First-principles data

Calculations on a pair made of silicon-site gallium and carbon-site sulfur (Ga(Si)–S(C)) in 4H-CSi (4H polytype, charge 0, spin 1/2, on the hexagonal site of C and the hexagonal site of Si, about C1 symmetry, nucleus: C with 4 Si at 1.88 to 1.89 Å, 3.56 Å from the atom with the most spin) with HSE (remark: may not be the lowest state of this charge; the cell is far too small for this state; sensitive to the k-mesh) yield a principal ¹³C hyperfine value (smallest in size) of 33.6 MHz, a principal ¹³C hyperfine value (middle in size) of 34.0 MHz, a principal ¹³C hyperfine value (largest in size) of 34.3 MHz and a core-polarization part of the isotropic ¹³C hyperfine coupling of 1.13 MHz.
With HSE, we obtain for S on C's site next to interstitial C in C (space group Fd-3m) (charge +1, spin 1/2, about C1 symmetry, nucleus: C with 4 C at 1.50 to 1.56 Å, 2.19 Å from the atom with the most spin) a principal ¹³C hyperfine value (smallest in size) of 41.6 MHz, a principal ¹³C hyperfine value (middle in size) of 42.2 MHz, a principal ¹³C hyperfine value (largest in size) of 53.6 MHz and a core-polarization part of the isotropic ¹³C hyperfine coupling of -2.55 MHz.